Simulation summary

amorphous Al2O3 with 7.2 OH per nm², reaction C4H12NOSi* + H2 → C4H13NOSi + H* at a full inhibitor layer of bis(dimethylamino)dimethylsilane (bound by SiMe2(NMe2)2 + H* → SiC4H12N* + C2H7N; 1.8 per nm²), 1.11 nm² cell by r²SCAN+rVV10 (remark: one patch of a glass that a learned potential made; the slab has a lower form) → H–Al bond length of the newly formed bond in the product 1.64 Å